Relaxed structures from a DFT study of O on Sb's site at the Sb core of the 30° Shockley partial in AlSb (F-43m)

They can include metastable forms and reference structures, such as a clean host or a free molecule. Learned potentials proposed many of the starting structures, and made any amorphous part.

The defect in the dipole's cell (Al288OSb287, charge -1), relaxed in r2SCAN:
576
Lattice="23.3494 -21.4254 1.0394 22.1577 21.4254 -0.9375 0 0 17.4789" pbc="T T T"
Sb 13.618 10.242 -0.401
Al 16.156 11.127 -0.264
Al 31.297 11.181 -0.336
Sb 18.712 6.667 -0.214
Sb 26.31 6.678 -0.18
Al 21.245 7.555 -0.179
Al 28.824 7.575 -0.241
Sb 21.229 10.231 -0.191
Sb 28.797 10.251 -0.243
Al 23.755 11.126 -0.187
Sb 16.188 13.811 -0.235
Al 18.728 14.698 -0.157
Al 26.288 14.704 -0.183
Al 26.378 4.002 -0.12
Sb 23.768 13.801 -0.147
Sb 18.8 17.376 -0.063
Sb 26.321 17.371 -0.096
Al 23.979 0.433 0.034
Al 21.343 18.282 -0.037
Al 14.108 -3.155 0.288
Al 29.268 -3.119 0.252
Sb 31.914 -7.571 0.423
Al 11.638 -6.681 0.438
Sb 11.611 -4.011 0.394
Sb 34.466 -3.91 0.417
Al 34.446 -6.617 0.525
Sb 9.142 -7.585 0.643
Al 6.655 -3.094 0.791
Al 37.029 -3.062 0.911
Sb 6.814 -0.428 0.882
Al 4.335 0.458 0.997
Sb 44.919 -0.463 1.163
Al 42.417 0.446 1.232
Sb 4.656 3.115 1.324
Sb 37.199 -0.4 1.368
Al 7.267 3.878 1.388
Sb 7.273 6.595 1.486
Al 37.578 4.092 1.613
Sb 37.616 6.757 1.65
Al 9.798 7.522 1.701
Sb 12.441 3.066 1.848
Sb 35.072 3.264 1.808
Al 32.584 7.64 1.8
Sb 32.564 10.304 1.823
Al 12.346 11.161 1.76
Sb 10.223 -0.53 1.87
Sb 14.911 6.678 1.872
Sb 30.092 6.691 1.935
Sb 17.432 10.245 1.935
Al 14.952 3.998 1.964
Al 30.154 4.012 2.001
Sb 22.517 6.666 2.014
Al 17.443 7.565 1.961
Al 25.039 7.557 2.005
Sb 25.012 10.231 1.995
Al 19.965 11.13 1.992
Al 27.531 11.127 1.952
Sb 19.986 13.808 2.031
Sb 27.526 13.796 1.988
Al 22.516 14.702 2.048
Sb 32.741 -0.449 2.12
Sb 20.051 3.108 2.059
Sb 27.648 3.111 2.067
Al 22.578 3.992 2.076
Sb 22.573 17.378 2.143
Al 25.101 18.287 2.114
Sb 25.289 -0.461 2.212
Sb 17.628 -0.449 2.222
Al 12.65 0.407 2.224
Al 20.159 0.437 2.207
Al 27.802 0.436 2.177
Sb 20.412 -18.297 2.394
Al 22.938 -17.398 2.359
Sb 23 -14.72 2.442
Al 22.988 -6.69 2.444
Sb 22.921 -4.016 2.365
Al 17.848 -3.115 2.382
Al 25.444 -3.133 2.375
Al 17.973 -13.799 2.502
Al 25.534 -13.838 2.453
Sb 25.553 -11.157 2.482
Sb 17.974 -11.129 2.525
Al 28.09 -10.28 2.532
Al 20.493 -10.247 2.479
Sb 20.467 -7.574 2.456
Sb 28.077 -7.597 2.5
Al 15.406 -6.69 2.532
Sb 15.354 -4.023 2.48
Sb 30.565 -4.014 2.479
Al 33.091 -3.075 2.532
Al 12.914 -10.213 2.643
Sb 12.88 -7.533 2.643
Al 30.608 -6.694 2.582
Al 10.346 -3.1 2.573
Al 35.058 0.724 2.619
Sb 33.17 -11.199 2.692
Sb 35.718 -7.562 2.741
Al 7.876 -6.725 2.846
Sb 7.887 -4.07 2.911
Al 38.268 -6.702 2.98
Sb 38.329 -4.021 3.07
Al 8.1 0.44 3.115
Al 40.894 -3.141 3.17
Sb 3.134 -0.458 3.213
Al 0.631 0.449 3.29
Sb 41.16 -0.47 3.399
Al 38.662 0.408 3.503
Sb 8.493 3.066 3.639
Sb 38.804 3.113 3.748
Al 36.358 7.644 3.847
Sb 11.075 6.605 3.925
Al 11.069 3.897 3.959
Al 33.867 4.189 4.002
Sb 33.825 6.83 3.991
Al 13.605 7.549 4.032
Sb 13.614 10.247 3.974
Al 31.305 11.152 4.033
Al 28.827 7.572 4.126
Sb 28.795 10.244 4.125
Al 16.153 11.137 4.109
Sb 16.178 13.822 4.141
Sb 16.25 3.11 4.18
Sb 31.422 3.114 4.174
Al 18.78 3.997 4.235
Al 26.375 3.996 4.245
Sb 18.721 6.673 4.16
Sb 26.313 6.671 4.187
Al 21.25 7.558 4.195
Sb 21.23 10.235 4.179
Al 23.755 11.126 4.185
Sb 23.766 13.802 4.224
Al 18.72 14.702 4.219
Al 26.287 14.698 4.19
Al 31.515 0.415 4.328
Sb 23.861 3.104 4.269
Sb 18.78 17.38 4.32
Sb 26.335 17.373 4.277
Al 21.319 18.283 4.341
Sb 21.49 -0.454 4.383
Sb 29.012 -0.46 4.409
Al 16.36 0.442 4.414
Al 24.005 0.431 4.38
Sb 24.188 -18.296 4.536
Al 26.732 -17.401 4.547
Al 21.645 -3.125 4.538
Sb 13.832 -0.466 4.51
Al 19.153 -17.397 4.594
Sb 26.797 -14.723 4.641
Al 21.738 -13.825 4.634
Sb 24.258 -7.585 4.638
Al 19.198 -6.686 4.638
Sb 19.134 -4.013 4.562
Sb 26.727 -4.029 4.584
Al 29.253 -3.125 4.628
Sb 19.216 -14.716 4.67
Al 29.349 -13.871 4.695
Sb 29.372 -11.176 4.724
Sb 21.752 -11.146 4.662
Al 24.279 -10.263 4.662
Al 16.714 -10.246 4.719
Sb 16.686 -7.579 4.7
Al 26.79 -6.706 4.669
Al 14.069 -3.128 4.653
Sb 14.195 -11.118 4.796
Al 31.906 -10.264 4.849
Sb 31.92 -7.564 4.791
Al 11.609 -6.646 4.846
Sb 11.55 -3.952 4.825
Sb 34.487 -3.906 4.781
Al 34.455 -6.614 4.89
Sb 9.128 -7.608 5.008
Al 6.7 -3.159 5.143
Al 35.119 0.725 5.236
Al 37.073 -3.093 5.26
Sb 6.916 -0.482 5.326
Al 4.418 0.452 5.405
Sb 44.848 -0.459 5.558
Al 42.346 0.449 5.636
Sb 37.438 -0.464 5.717
Sb 4.636 3.126 5.697
Al 7.19 4.013 5.781
Sb 7.25 6.691 5.875
Al 37.605 4.101 5.952
Sb 37.62 6.769 6.016
Sb 35.116 3.246 6.132
Al 9.8 7.544 6.071
Al 12.347 11.175 6.133
Sb 12.398 3.048 6.228
Sb 14.897 6.663 6.244
Al 32.575 7.637 6.204
Sb 32.562 10.294 6.21
Al 14.938 3.978 6.332
Al 30.14 4.01 6.34
Sb 30.083 6.687 6.306
Al 17.435 7.557 6.33
Sb 17.427 10.238 6.304
Al 27.528 11.113 6.323
Sb 20.074 3.112 6.434
Sb 27.635 3.107 6.438
Al 22.594 3.995 6.449
Sb 22.525 6.669 6.385
Al 25.045 7.555 6.373
Sb 25.011 10.227 6.365
Al 19.962 11.124 6.362
Sb 19.984 13.802 6.399
Sb 27.516 13.781 6.364
Al 22.512 14.697 6.417
Sb 32.958 -0.388 6.471
Sb 22.57 17.373 6.506
Al 25.093 18.285 6.479
Sb 17.736 -0.455 6.563
Sb 25.246 -0.467 6.6
Al 20.236 0.441 6.56
Al 27.751 0.432 6.576
Al 22.923 -17.394 6.729
Sb 22.916 -4.019 6.74
Al 17.865 -3.125 6.738
Al 25.438 -3.138 6.749
Sb 20.395 -18.294 6.767
Sb 22.996 -14.717 6.812
Al 25.528 -13.825 6.825
Sb 20.462 -7.573 6.83
Al 22.985 -6.694 6.817
Sb 15.367 -4.035 6.81
Sb 30.589 -3.991 6.843
Al 12.649 0.42 6.769
Al 17.98 -13.799 6.871
Sb 17.974 -11.129 6.899
Sb 25.553 -11.147 6.851
Al 28.093 -10.273 6.899
Al 20.494 -10.248 6.852
Sb 28.087 -7.587 6.867
Al 15.417 -6.705 6.887
Al 30.621 -6.678 6.949
Al 33.122 -3.04 6.889
Al 12.927 -10.268 6.995
Sb 12.91 -7.608 6.973
Sb 33.172 -11.183 7.062
Sb 35.717 -7.551 7.116
Al 7.868 -6.762 7.22
Al 10.37 -3.268 7.154
Sb 7.864 -4.106 7.313
Al 38.265 -6.692 7.364
Sb 38.315 -4.009 7.47
Al 40.879 -3.127 7.558
Sb 3.115 -0.457 7.563
Al 0.627 0.455 7.636
Al 7.984 0.484 7.604
Sb 10.357 -0.656 7.78
Sb 41.083 -0.449 7.828
Al 38.57 0.483 7.965
Sb 8.46 3.112 7.982
Sb 38.791 3.163 8.131
Al 36.356 7.641 8.226
Al 11.055 3.916 8.341
Al 33.864 4.067 8.348
Sb 11.067 6.618 8.296
Sb 13.614 10.248 8.343
Sb 33.848 6.741 8.355
Al 13.603 7.552 8.402
Al 31.292 11.146 8.407
Sb 16.268 3.11 8.544
Sb 31.387 3.139 8.534
Sb 18.726 6.682 8.528
Al 28.82 7.558 8.502
Sb 28.788 10.229 8.498
Al 16.156 11.132 8.48
Sb 16.189 13.815 8.509
Al 31.597 0.474 8.614
Sb 23.86 3.102 8.648
Al 18.79 4.008 8.599
Al 26.375 3.995 8.621
Sb 26.305 6.668 8.562
Al 21.255 7.562 8.564
Sb 21.23 10.237 8.551
Al 23.755 11.124 8.556
Sb 23.759 13.799 8.596
Al 18.73 14.702 8.589
Al 26.278 14.691 8.563
Sb 26.305 17.364 8.649
Sb 29.085 -0.452 8.741
Sb 18.803 17.379 8.683
Al 21.346 18.285 8.716
Sb 14.105 -0.492 8.841
Sb 21.462 -0.455 8.791
Al 23.979 0.428 8.775
Al 16.557 0.451 8.766
Sb 24.176 -18.292 8.905
Al 26.712 -17.392 8.922
Sb 19.125 -4.013 8.938
Al 21.638 -3.126 8.912
Al 19.158 -17.392 8.977
Sb 19.218 -14.713 9.045
Sb 26.789 -14.715 9.012
Al 21.742 -13.826 9.01
Sb 21.757 -11.147 9.034
Al 24.285 -10.263 9.038
Sb 24.265 -7.585 9.009
Al 19.189 -6.687 9.014
Al 26.798 -6.707 9.04
Sb 26.738 -4.026 8.952
Al 14.138 -3.17 9.011
Al 29.265 -3.12 8.99
Al 29.33 -13.836 9.094
Sb 29.364 -11.152 9.107
Al 16.704 -10.25 9.092
Sb 16.673 -7.579 9.076
Sb 14.178 -11.11 9.193
Al 31.905 -10.263 9.225
Sb 31.915 -7.564 9.165
Al 11.682 -6.855 9.22
Sb 11.707 -4.229 9.208
Sb 34.467 -3.907 9.157
Al 34.447 -6.613 9.266
Sb 9.136 -7.628 9.379
Al 6.652 -3.154 9.518
Al 37.031 -3.06 9.651
Sb 6.713 -0.469 9.73
Al 4.267 0.472 9.813
Sb 44.935 -0.461 9.944
Al 42.428 0.445 9.991
Sb 37.201 -0.397 10.104
Sb 4.613 3.133 10.068
Al 7.178 3.999 10.16
Sb 7.243 6.678 10.254
Al 37.58 4.093 10.353
Sb 37.615 6.758 10.392
Sb 35.072 3.267 10.548
Al 9.795 7.528 10.455
Al 32.583 7.637 10.546
Al 12.345 11.163 10.506
Sb 12.429 3.062 10.58
Sb 14.907 6.676 10.609
Sb 32.563 10.3 10.575
Sb 10.428 -0.665 10.699
Al 14.95 3.996 10.69
Al 30.154 4.01 10.744
Sb 30.091 6.688 10.68
Al 17.442 7.565 10.699
Al 25.041 7.557 10.748
Sb 17.432 10.244 10.678
Sb 25.013 10.231 10.737
Al 19.966 11.131 10.735
Al 27.531 11.122 10.691
Sb 27.527 13.79 10.728
Sb 20.058 3.109 10.81
Sb 27.647 3.109 10.81
Al 22.583 3.994 10.822
Sb 22.519 6.668 10.758
Sb 19.99 13.81 10.776
Al 22.521 14.705 10.797
Sb 32.738 -0.448 10.858
Al 27.8 0.435 10.919
Sb 22.586 17.381 10.891
Al 25.117 18.292 10.873
Sb 17.686 -0.453 11.03
Sb 25.287 -0.463 10.956
Al 12.814 0.427 10.966
Al 20.201 0.439 10.98
Sb 20.413 -18.297 11.141
Al 22.938 -17.398 11.114
Sb 22.922 -4.017 11.107
Al 17.872 -3.122 11.125
Al 25.445 -3.135 11.116
Sb 23.002 -14.72 11.189
Al 17.974 -13.801 11.243
Al 25.535 -13.838 11.211
Sb 25.553 -11.158 11.23
Al 20.494 -10.249 11.22
Sb 20.467 -7.575 11.196
Sb 28.076 -7.6 11.248
Al 22.989 -6.692 11.184
Sb 15.379 -4.037 11.205
Sb 30.562 -4.013 11.219
Sb 17.974 -11.13 11.267
Al 28.091 -10.285 11.293
Al 15.415 -6.705 11.274
Al 30.606 -6.693 11.324
Al 10.405 -3.268 11.319
Al 33.089 -3.075 11.272
Sb 33.169 -11.194 11.437
Al 12.925 -10.248 11.416
Al 35.056 0.725 11.354
Sb 12.902 -7.579 11.454
Sb 35.718 -7.561 11.484
Al 7.879 -6.744 11.578
Sb 7.897 -4.09 11.646
Al 38.268 -6.702 11.723
Sb 38.328 -4.021 11.812
Al 8.181 0.397 11.828
Al 40.893 -3.142 11.914
Sb 3.186 -0.461 12.055
Sb 41.153 -0.471 12.144
Al 0.668 0.444 12.081
Al 38.657 0.408 12.244
Sb 8.498 3.043 12.308
Sb 38.804 3.112 12.489
Al 36.362 7.635 12.599
Al 11.059 3.859 12.716
Al 33.867 4.189 12.744
Sb 11.073 6.577 12.666
Sb 33.826 6.83 12.735
Sb 13.61 10.23 12.715
Al 13.597 7.528 12.775
Al 31.309 11.175 12.781
Sb 16.223 3.094 12.917
Sb 31.423 3.113 12.915
Sb 18.713 6.665 12.9
Sb 26.318 6.679 12.929
Al 21.245 7.557 12.937
Al 28.831 7.584 12.87
Sb 21.233 10.234 12.921
Sb 28.801 10.259 12.868
Al 16.147 11.126 12.852
Al 23.761 11.133 12.928
Sb 16.176 13.813 12.882
Al 26.312 14.716 12.935
Sb 23.866 3.108 13.014
Al 18.763 3.989 12.976
Al 26.379 4.002 12.988
Sb 23.787 13.81 12.967
Al 18.717 14.696 12.962
Sb 26.388 17.39 13.018
Sb 29.013 -0.461 13.149
Al 24.018 0.435 13.133
Al 31.514 0.415 13.067
Sb 18.78 17.374 13.062
Al 21.32 18.278 13.084
Sb 21.508 -0.455 13.154
Al 16.33 0.432 13.187
Sb 24.197 -18.298 13.293
Al 19.153 -17.397 13.34
Al 26.745 -17.415 13.327
Sb 19.14 -4.017 13.312
Sb 26.727 -4.029 13.326
Al 21.65 -3.126 13.284
Sb 13.78 -0.482 13.31
Sb 19.215 -14.716 13.413
Sb 26.801 -14.735 13.401
Al 21.737 -13.825 13.378
Sb 21.751 -11.147 13.404
Al 24.279 -10.263 13.408
Sb 16.691 -7.577 13.449
Sb 24.258 -7.585 13.38
Al 19.204 -6.688 13.383
Al 26.789 -6.706 13.414
Al 14.094 -3.134 13.362
Al 29.252 -3.124 13.369
Al 29.354 -13.889 13.503
Sb 29.374 -11.189 13.493
Al 16.717 -10.245 13.464
Sb 31.917 -7.567 13.533
Sb 34.483 -3.908 13.521
Sb 14.204 -11.131 13.566
Al 31.904 -10.266 13.597
Al 11.607 -6.614 13.628
Al 34.451 -6.616 13.632
Sb 11.566 -3.897 13.628
Sb 9.131 -7.577 13.761
Al 6.756 -3.098 13.88
Al 37.068 -3.096 14
Al 35.114 0.723 13.972
Sb 7.262 -0.484 14.208
Al 4.66 0.399 14.207
Sb 44.834 -0.465 14.307
Al 42.337 0.451 14.379
Sb 4.704 3.086 14.448
Sb 37.43 -0.467 14.455
Al 7.298 3.847 14.582
Sb 7.291 6.571 14.647
Al 37.605 4.094 14.693
Sb 37.624 6.759 14.762
Al 9.806 7.524 14.815
Sb 35.115 3.242 14.871
Al 32.577 7.647 14.946
Al 12.344 11.165 14.871
Sb 12.276 2.83 14.982
Sb 14.852 6.574 14.981
Sb 30.086 6.694 15.047
Sb 17.41 10.201 15.042
Sb 32.563 10.307 14.953
Al 14.841 3.855 15.068
Al 30.144 4.016 15.081
Sb 22.532 6.679 15.124
Al 17.396 7.508 15.067
Al 25.056 7.578 15.113
Sb 25.038 10.258 15.105
Al 19.948 11.105 15.101
Al 27.56 11.173 15.063
Sb 19.981 13.787 15.137
Sb 27.586 13.859 15.104
Sb 32.956 -0.39 15.21
Sb 20.068 3.114 15.172
Sb 27.64 3.111 15.178
Al 22.592 4.003 15.187
Al 22.512 14.69 15.155
Sb 22.581 17.367 15.241
Al 25.111 18.279 15.211
Sb 17.705 -0.457 15.325
Sb 25.258 -0.464 15.347
Al 20.215 0.444 15.311
Al 27.76 0.436 15.32
Sb 20.396 -18.295 15.511
Al 22.928 -17.397 15.479
Sb 22.918 -4.018 15.485
Al 17.855 -3.128 15.481
Al 25.439 -3.135 15.491
Al 12.17 0.08 15.486
Sb 22.995 -14.719 15.556
Al 17.979 -13.797 15.612
Al 25.528 -13.831 15.575
Sb 25.554 -11.151 15.596
Sb 17.976 -11.127 15.642
Al 20.495 -10.247 15.594
Sb 20.465 -7.573 15.574
Sb 28.086 -7.589 15.612
Al 15.418 -6.687 15.63
Al 22.986 -6.692 15.559
Sb 15.353 -4.019 15.558
Sb 30.588 -3.993 15.583
Al 33.121 -3.041 15.629
Al 28.093 -10.274 15.653
Al 12.923 -10.244 15.748
Sb 12.907 -7.575 15.741
Al 30.619 -6.679 15.69
Sb 33.171 -11.199 15.801
Al 10.447 -2.7 15.818
O 10.554 -0.823 15.813
Sb 35.713 -7.56 15.854
Al 7.946 -6.613 15.972
Al 38.26 -6.697 16.102
Sb 8.001 -3.911 16.064
Sb 38.309 -4.014 16.208
Al 40.872 -3.132 16.294
Sb 3.151 -0.467 16.261
Al 0.656 0.454 16.352
Sb 41.065 -0.453 16.561
Al 8.998 0.02 16.645
Al 38.558 0.481 16.703
Sb 8.644 2.827 16.756
Sb 38.788 3.158 16.872
Sb 11.089 6.617 17.029
Al 36.357 7.64 16.963
Al 11.084 3.922 17.089
Al 33.866 4.067 17.086
Sb 33.85 6.741 17.091
Al 13.614 7.545 17.136
Sb 16.23 3.096 17.278
Sb 31.389 3.14 17.272
Al 18.763 3.992 17.331
Al 31.602 0.475 17.355
Sb 23.862 3.107 17.384
Sb 13.881 -0.505 17.524
Sb 21.462 -0.453 17.525
Sb 29.092 -0.451 17.483
Al 16.383 0.432 17.457
Sb 24.202 -18.295 17.642
Al 19.153 -17.392 17.715
Al 26.753 -17.417 17.657
Sb 26.803 -14.735 17.747
Al 21.738 -13.824 17.748
Sb 24.266 -7.582 17.748
Sb 19.117 -4.01 17.681
Sb 26.739 -4.021 17.692
Al 21.631 -3.124 17.652
Sb 19.216 -14.713 17.784
Al 29.356 -13.882 17.829
Sb 29.373 -11.185 17.843
Sb 21.756 -11.146 17.773
Al 24.282 -10.26 17.775
Al 16.704 -10.241 17.832
Sb 16.672 -7.57 17.817
Al 19.188 -6.684 17.754
Al 26.796 -6.7 17.778
Sb 14.182 -11.11 17.927
Al 31.904 -10.271 17.96
